Calculated properties

Task: estimate the rev-vdW-DF2 result for SiHCH3* dissociation to CH3* and SiH* on the silicon-terminated hexagonal MoSi2(10-11) surface (remark: not checked against measurements).
Answer: surface reaction energy ΔE, each adsorbate in its own cell -0.22 eV

Task: estimate the PBEsol + Boltzmann transport with a constant mean free path result for h-RuZrP in P-62m (crystal structure from r2SCAN) (remark: not checked against measurements).
Answer: transverse ordinary magnetoresistance Δρ/ρ0 (three-axis mean, B × mean free path = 100 T·nm) 2.7 %, transverse ordinary magnetoresistance Δρ/ρ0 (three-axis mean, B × mean free path = 1000 T·nm) 63 %, orbital Δρ/ρ (B ∥ I, three-axis average, Bℓ = 100 T nm) 1.3 % and orbital Δρ/ρ (B ∥ I, three-axis average, Bℓ = 1000 T nm) 27 %

Q: What does TASK on r2SCAN+rVV10 geometries give for a wurtzite-type Al0.67Sc0.33N(0001) capacitor with Ti-terminated TiN(111) electrodes at zero bias (8 cation planes thick, ordered alloy with zigzag chains of the rarer cation, at -2% biaxial strain, rock-salt TiN strained to fit the film, abrupt single-domain model) (remark: the same calculation in HSE06 missed its lab check; the electrode is strained by up to 7.5%)?
A: The electron Schottky barrier height with polarization pointing away from the interface is 1.20 eV, the Φn (P pointing toward the interface) is 2.48 eV, the hole barrier Φh at the interface with negative bound polarization charge is 3.13 eV and the Φp (P pointing toward the interface) is 1.85 eV.

Q: What does transition-state theory on r2SCAN+rVV10 give for the reaction Si-N + HF → Si-F + H-N of one molecule with one Si-N bond in silicon-rich amorphous SiN:H containing 13 at.% hydrogen (modeled as Si52N56H16) (single site chosen for low TS energy: bond length 1.75 Å, attacked Si bound to 3 N and 1 Si, leaving N bound to 3 Si, Si–N–Si angles of 113° and 116° to the reacting bond) (remark: not checked against measurements; the glass is a bond-switching model; rough, as the saddle's unstable mode wasn't resolved; the attacked bond doesn't fully break; no tunnelling or back reaction)?
A: The lg A at 25 °C (prefactor A in s⁻¹, incl. ZPVE contribution) is 13.5, the lg k at 400 °C (rate constant k in s⁻¹, reactant molecule already beside the bond) is 9.6, the log₁₀ k_eff (effective rate per bond in s⁻¹, equilibrium with 1 bar gas, 400 °C) is 8.3, the lg A at 400 °C (prefactor A in s⁻¹, incl. ZPVE contribution) is 12.8, the lg k at 900 °C (rate constant k in s⁻¹, reactant molecule already beside the bond) is 10.8 and the log₁₀ k_eff (effective rate per bond in s⁻¹, equilibrium with 1 bar gas, 900 °C) is 7.2.

Q: What does PBEsol ΔSCF on r2SCAN+rVV10 geometries give for a surface O atom (bonded to H and Si, and to Al of the adsorbate; 0.1 Å below the adsorbate-free surface's top heavy atom) beside the adsorbed product of the step O-AlEt2* + NH3 → O-AlEt(NH2)* + C2H6 (earlier: AlEt3 monomer binds at O-H and loses Et as C2H6) on (101)-oriented α-cristobalite SiO2 with a single-silanol surface concentration of 4.9 × 10¹⁴ cm⁻² (0.61 nm⁻² coverage) (remark: its lab check passed, but had no case like this; the product may have lower forms)?
A: The O 1s core ionization energy (relative to the vacuum level of the surface with no adsorbate, calibrated using one experimental peak) is 539.91 eV and the O 1s core-level shift with respect to the substrate line is 1.96 eV.

Task: estimate the ωB97M-V//ωB97X-D3(BJ) result for gaseous Ga(vinyl)2 (name: divinylgallium).
Answer: Ga 4p weight in the hole orbital created by vertical ionization 42 %, Ga 4s weight in the hole orbital created by vertical ionization 24 %, C 2p weight in the hole orbital created by vertical ionization 15 %, H 1s weight in the hole orbital created by vertical ionization 7 %, C 2s weight in the hole orbital created by vertical ionization 5 % and proportion of the orbital vacated on vertical ionisation lying outside the occupied shells of the free atoms 7 %

Q: What does transition-state theory with Eckart tunneling on r2SCAN-D4//ωB97X-D3(BJ) give for the gas-phase abstraction SiHCl3 + CH3 → SiCl3 + CH4?
A: The decadic logarithm of the reaction rate constant in cm³ per molecule per second at 100 °C in the high-pressure limit is -13.9, the decadic logarithm of the reaction rate constant in cm³ per molecule per second at 200 °C in the high-pressure limit is -13.6, the decadic logarithm of the reaction rate constant in cm³ per molecule per second at 300 °C in the high-pressure limit is -13.4 and the decadic logarithm of the reaction rate constant in cm³ per molecule per second at 400 °C in the high-pressure limit is -13.2.

Q: What does r2SCAN+rVV10 give for single Fe atom on free-standing monolayer 1H-MoSe2 with one Se of the top layer substituted by O (transition state for permeation through the layer)?
A: The z (mid-plane of the sheet = 0) is -0.01 Å, the net Bader charge of Fe is 0.52 e, the Hirshfeld magnetic moment of Fe is 1.90 μB, the net magnetic moment (spin) is 2 μB, the shortest Fe–O interatomic distance is 2.12 Å and the shortest Fe–Mo interatomic distance is 2.26 Å.

Q: What does r2SCAN meta-GGA give for a Ga atom (bonded to 5 O at 1.87 to 1.99 Å) in amorphous In-Ga oxide (In:Ga = 1:5) (defect-free, quenched sample 2) (remark: such values missed their lab check; a learned potential made the glass)?
A: The ⁷¹Ga NMR quadrupolar coupling parameter C_Q is 16.6 MHz and the electric-field-gradient (EFG) asymmetry η is 0.63.

Q: What does LAK on r2SCAN geometries give for the O atom (of those within 4 Å) whose 1s level changes most at an O vacancy holding one H (charge +1) in amorphous InGaZnO4 (cooled at 270 K/ps) (remark: such values missed their lab check; a learned potential made the glass; some sites include a lasting rearrangement of the glass)?
A: The size of the quadrupole coupling C_Q of ¹⁷O (mean over the 3 sites where it's bonded to 2 In, 1 Ga and 1 Zn) is 2.70 MHz.

Task: estimate the PBEsol on HSE06 geometries result for the (B(Ga)–V(Ga)) defect complex in GaN (charge -2, spin 1/2, about C1 symmetry, nucleus: Ga with 4 N at 1.93 to 2.00 Å, 2.0 Å from the atom with the most spin).
Answer: integrated spin magnetization in the atom's Voronoi volume -0.001 electrons

Measurements on Pt2Si (I4/mmm) find a work function of 5.6 eV.
Q: What does optB88-vdW//rev-vdW-DF2 give for a Pt2Si(103) slab in I4/mmm (outer planes as cut: Pt/Si/Pt/Pt at depths of 0.0/0.4/0.9/1.8 Å, axes: 4.0 × 4.0 × 6.0 Å) (remark: not checked against measurements)?
A: The electron work function is 5.29 eV.